Calculated properties

Crystal  Symmetry  Method  ΔHf [eV/atom]  measured
Ca5Ag4Mg5F24  P21/c  DFT (r2SCAN)  -3.42  -
Al₄Sc₆N₃  C2/m  DFT (r2SCAN)  -1.18  -
Mg2Ir5ZnB2  P4/mbm  DFT (r2SCAN)  -0.51  -
Ti₂CdBa₂O₇  P4̄2₁m  hybrid DFT (HSE06)  -2.85  -
cubic K2SiF6  Fm-3m  DFT (r2SCAN)  -3.42  formation enthalpy = -2956 kJ/mol (298 K)
Os₂ThP₂  Pnma  DFT (r2SCAN)  -0.90  -
chalcopyrite ZnGeSb₂  -  HSEsol  -0.04  -
FeGeO₃  P1  r2SCAN+U  -1.76  -
Nb₂₀ScGdLi₂O₃₂  P1  DFT (r2SCAN)  -2.55  -
Fe3B2  P4/mbm  DFT (r2SCAN)  -0.25  -
Al₈Re₅  I4/mmm  DFT (r2SCAN)  -0.21  -
Cd5Al4S11  C2  r2SCAN+rVV10  -1.02  -